r²SCAN+rVV10 predicts that the reaction SiH3Cl(g) → SiH3* + Cl* (dissociative adsorption) at two neighbouring rebonded atoms at a step's foot (bare Si and bare Si) on otherwise H-covered Si(001)-2×1 with rebonded SB steps (4.73 nm² cell) has a zero-point vibrational energy (ZPVE) correction to the barrier height, measured from the adsorbed state of -0.01 eV, a zero-point vibrational contribution to the energy of the activated complex, relative to the separated reactants of 0.00 eV, a ZPE shift of the initial-state adsorption energy (before reaction) of 0.01 eV and a ZPE contribution to the overall reaction energy, from the separated reactants to the product of 0.02 eV.

r²SCAN+rVV10 gives the reaction N-InMe2* + NH3 + NH3 → N-InMe(NH2)* + CH4 + NH3 (co-reactant's ligand exchange; following N-H* + InMe3 → N-InMe2* + CH4; the grafted In is bonded to one N and two NH2 of the surface) on β-Si3N4(0001) with 6.0 NH2 and 6.0 NH per nm² (1.50 nm² cell) a zero-point vibrational energy (ZPVE) correction to the barrier height, measured from the adsorbed state of -0.17 eV, a zero-point vibrational contribution to the energy of the activated complex, relative to the separated reactants of -0.02 eV, a zero-point correction to the co-adsorption energy of both molecules before reaction of 0.15 eV and a change in the reaction energy on including ZPE, for separated reactants going to separated products of 0.00 eV.

r²SCAN+rVV10 predicts that the reaction SiH4(g) + H* → SiH3* + H2(g) (exchange with a surface group; the molecule's Si atom gives one of its own H atoms to the leaving group, and takes the surface's) at a surface C atom on 4H-SiC(000-1) surface covered with H atoms (0.98 nm² supercell) (remark: an unconfirmed saddle) has a ΔZPE (adsorbed reactants → transition state) of -0.25 eV and a zero-point correction to ETS − E(separated reactants) of -0.23 eV.

r²SCAN+rVV10 gives the reaction In(CH3)2* → InCH3* + CH3* (decomposition of an adsorbed fragment; the group's CH3 moves to a surface Ge atom that is bonded to its site, and its In atom bonds to a surface Ge atom that is two bonds from its site) at neighbouring atoms of two dimers in one row (Ge-In(CH3)2 and Ge-CH3) on otherwise clean Ge(001)-2×1 (2.56 nm² cell) (remark: the surface rearranged as it relaxed) a ZPE correction to Ea of -0.02 eV and a zero-point energy correction to the reaction energy of 0.03 eV.

r²SCAN+rVV10 gives the reaction O-SiPh(OMe)2* + H2O + H2O → O-SiPh(OH)(OMe)* + MeOH + H2O (co-reactant's ligand exchange; following O-H* + SiPh(OMe)3 → O-SiPh(OMe)2* + MeOH; the grafted Si is bonded to one O of the surface) on α-cristobalite SiO2(101) with 4.9 single silanols per nm² (1.63 nm² cell) a zero-point vibrational energy (ZPVE) correction to the barrier height, measured from the adsorbed state of 0.01 eV, a zero-point vibrational contribution to the energy of the activated complex, relative to the separated reactants of 0.22 eV, a zero-point correction to the co-adsorption energy of both molecules before reaction of 0.21 eV and a change in the reaction energy on including ZPE, for separated reactants going to separated products of 0.05 eV.

r²SCAN+rVV10 gives the reaction H* + H* → H2(g) (recombinative desorption) at neighbouring atoms of two dimers in one row (Si-H and Sn-H) on otherwise bare Si(001)-(2×1) (2.36 nm² surface cell) a ZPE correction to Ea of -0.10 eV.

r²SCAN+rVV10 predicts that the etch step (*Ge)2(*SiH)GeH + HF(g) → (*Ge)2(*SiH)GeF + H2(g) (HF replacing H) on Si0.5Ge0.5(100)(2×1) with one H per dimer atom (1.22 nm² surface cell) (remark: one random arrangement of the alloy) has a ΔZPE of activation from the adsorbed state of -0.10 eV, a zero-point contribution to the energy of the transition state above the separated reactants of -0.05 eV, a zero-point energy change upon adsorption prior to reaction of 0.04 eV and a zero-point correction to ΔEr, non-interacting reactants to non-interacting products of -0.12 eV.

r²SCAN+rVV10 gives the reaction PH2C(CH3)3(g) → PHC(CH3)3* + H* (dissociative adsorption; PHC(CH3)3 goes to the Ga atom and H to the As atom) at a threefold atom at the trench's edge and the dimer atom that it bears (bare Ga and bare As) on GaAs(001)-β2(2×4), clean (2.55 nm² surface cell) a zero-point vibrational energy (ZPVE) correction to the barrier height, measured from the adsorbed state of -0.12 eV, a zero-point vibrational contribution to the energy of the activated complex, relative to the separated reactants of -0.09 eV, a ZPE shift of the initial-state adsorption energy (before reaction) of 0.03 eV and a ZPE contribution to the overall reaction energy, from the separated reactants to the product of -0.02 eV.

r²SCAN+rVV10 predicts that the reaction RuCp2 → Ru(C5H5)* + C5H5* (dissociative adsorption) on pristine Al(111) surface (1.10 nm² surface cell) has a zero-point vibrational energy (ZPVE) correction to the barrier height, measured from the adsorbed state of -0.07 eV, a zero-point vibrational contribution to the energy of the activated complex, relative to the separated reactants of -0.07 eV, a ZPE shift of the initial-state adsorption energy (before reaction) of 0.00 eV and a ZPE contribution to the overall reaction energy, from the separated reactants to the product of -0.04 eV.

r²SCAN+rVV10 predicts that the reaction H* + H* → H2(g) (recombinative desorption) at two bonded surface atoms (Al-H and N-H) on GaN (10-10) surface, otherwise clean (1.32 nm² surface cell) has a ZPE correction to Ea of -0.12 eV and a zero-point energy correction to the reaction energy to the separated products of -0.23 eV.

r²SCAN+rVV10 predicts that the reaction O-H* + SiH3(NSi2H6) → O-SiH3* + disilazane (first ligand exchange) on α-Al2O3(0001), hydroxylated, 15.3 bridging OH groups/nm² (1.37 nm² surface cell) has a zero-point vibrational energy (ZPVE) correction to the barrier height, measured from the adsorbed state of -0.11 eV, a zero-point vibrational contribution to the energy of the activated complex, relative to the separated reactants of -0.10 eV, a ZPE shift of the initial-state adsorption energy (before reaction) of 0.01 eV and a change in the reaction energy on including ZPE, for separated reactants going to separated products of 0.01 eV.

r²SCAN+rVV10 gives the reaction SiH3CH3(g) → SiH2CH3* + H* (dissociative adsorption) at the two atoms of one dimer (bare Si and bare Si) on clean Si(001)-(2×1) surface with one As substituted just below the reaction site (2.36 nm² surface cell) (remark: its electronic state is in doubt) a zero-point vibrational energy (ZPVE) correction to the barrier height, measured from the adsorbed state of -0.02 eV and a ZPE shift of the initial-state adsorption energy (before reaction) of 0.03 eV.